dried amorphous SiO2, with strained, exposed Si and 1.4 free OH per nm², Hf atom (bonded to 4 I, and to O of the surface) of intact adsorbed HfI4, coverage 0.69 per nm² by HSE06 ΔSCF on r²SCAN+rVV10 geometries (remark: not checked against measurements; one small patch, and a learned potential made the glass; the surface is metastable, as it has a lower form; at best metastable, as a reacted form is lower; less sure for a transition metal in a compound) -> EB(Hf 4f7/2) − EB(Hf 4f7/2 of Hf bonded to 4 I in gas-phase HfI4) -0.50 eV
underdense amorphous InGaZnO4 of density 5.24 g/cm³, Zn atom (bonded to 4 O; 3.56 Å from the defect) at interstitial H (charge +1; as a hydroxyl; nearest metals In at 2.6 Å, Zn at 2.6 Å, Ga at 2.7 Å, In at 2.8 Å and Zn at 2.8 Å) by DFT-r2SCAN (remark: such values missed their lab check; a learned potential made the glass) -> ⁶⁷Zn NMR quadrupolar coupling parameter C_Q 26.6 MHz, ηQ 0.54
reaction Ru(chd)* → Ru(cyclo[CH2CHCHCHCHCH])* + H* on Ru(10-11), chd: 1,3-cyclohexadiene by RPBE//rev-vdW-DF2 (remark: this method puts whole depositions too far uphill) -> reaction energy for separately adsorbed reactants and products -0.35 eV
HfO2(-111) (monoclinic phase, bare surface), ligand transfer O* + CF4 → O-CF3* + F*, which hands F to a top Hf atom (originally bonded to 6 O), 1.31 nm² cell by transition-state theory on RPBE//r²SCAN+rVV10 (remark: not checked against measurements) -> log10 of the reaction rate per free site (s⁻¹) from the gas at 1 Torr and 150 °C -25.2, log10 of the reaction rate per free site (s⁻¹) from the gas at 1 Torr and 250 °C -19.9, log10 of the reaction rate per free site (s⁻¹) from the gas at 1 Torr and 350 °C -16.3
4H-SiC, Nb at the Si position (Nb_Si), on the quasi-cubic site of Si, net spin 1 μB at charge 0 and 2 μB at charge -1 by HISS (remark: such values missed their lab check) -> relaxation energy in charge state 0, from the equilibrium geometry of charge state -1 0.40 eV, Huang–Rhys factor in charge state 0, starting from the geometry of charge state -1 8.5, effective phonon frequency ħΩ for charge state 0 in the 0/-1 configuration coordinate diagram 40 meV, relaxation energy in charge state -1, from the equilibrium geometry of charge state 0 0.37 eV, Huang–Rhys factor in charge state -1, starting from the geometry of charge state 0 8.2, effective phonon frequency ħΩ for charge state -1 in the 0/-1 configuration coordinate diagram 38 meV
Σ3 (110) twist grain boundary in diamond-cubic C by DFT-PBEsol (remark: not checked against measurements) -> γGB 4.129 J m-2
otherwise H-covered Si(110), band of the Si-H stretch of SiH bonded to three Si (2 modes per cell) at the reacting site after the step SiH3Cl(g) → SiH3* + Cl* (at two bonded surface atoms (bare Si and bare Si)), 1.3 nm² cell by rev-vdW-DF2 (remark: the product may have lower forms) -> average bond length for the stretching mode 1.503 Å
GaSb, O at the Sb position (O_Sb) by DD-RSH-CAM (remark: this method missed its lab check) -> maximum stable charge state 1 e